Simulation summary

According to PW6B95-D3(BJ) on a saddle from the learned potential OrbMol-v2, the gas-phase protolysis TiCpCl3 + N2H4 → Ti(NH2NH)CpCl2 + HCl (remark: not checked against measurements; DFT didn't confirm this saddle) has an Eel(TS) − Eel(separated reactants) for singlet step 2 of 2 of -5.3 kJ mol⁻¹.
According to r2SCAN-D4 on a saddle from the learned potential OrbMol-v2, the vapor-phase ligand metathesis of VCl4 with AlI3 giving VCl3I and AlClI2 (remark: not checked against measurements; DFT didn't confirm this saddle) has a saddle-point electronic energy relative to the reactant asymptote on the doublet potential energy surface of -44.1 kJ mol⁻¹.
According to PW6B95-D3(BJ) on a saddle from the learned potential OrbMol-v2, the gas-phase reaction IrHF5 + H2 → IrH2F4 + HF (remark: not checked against measurements; DFT didn't confirm this saddle; a far lower saddle may exist; strong spin-orbit coupling is left out) has a transition-state electronic energy relative to the separated reactants (doublet path, step 2 of 2) of 34.2 kJ/mol.
According to PBE0-D3(BJ) on a saddle from the learned potential OrbMol-v2, HfF4 + Si2Cl6 → Hf(SiCl3)F3 + SiCl3F (silylation, gas phase) (remark: not checked against measurements; DFT didn't confirm this saddle) has a relative electronic energy ΔE of the singlet TS (separated reactants as zero) of 133.5 kJ mol⁻¹.
At the PW6B95-D3(BJ) on a saddle from the learned potential OrbMol-v2 level, the oxidative addition MoBr4(g) + CH3CH2I(g) → Mo(C2H5)Br4I(g) (remark: not checked against measurements; DFT didn't confirm this saddle; backside and radical paths weren't searched) shows a relative electronic energy of the TS, triplet path, referenced to infinitely separated reactants of 150.4 kJ mol⁻¹.
At the ωB97M-V on a saddle from the learned potential OrbMol-v2 level, the gas-phase oxidative addition NbHCp2 + SiH2Cl2 → NbH(SiH2Cl)Cp2Cl (remark: not checked against measurements; DFT didn't confirm this saddle) shows a relative electronic energy of the TS, triplet path, referenced to infinitely separated reactants of 135.5 kJ mol⁻¹.
According to PW6B95-D3(BJ) on a saddle from the learned potential OrbMol-v2, the gas-phase protolysis TaH3Cp2 + HI → TaH3CpI + CpH (remark: not checked against measurements; DFT didn't confirm this saddle) has an Eel(TS) − Eel(separated reactants) for singlet step 1 of 2 of 95.9 kJ mol⁻¹ and an Eel(TS) − Eel(separated reactants) for singlet step 2 of 2 of 124.6 kJ mol⁻¹.